Crystal; Space group; Functional; Surface energy per unit area [J m-2]
VTiZnLiN4(0 1 0); Pc; r²SCAN; 1.50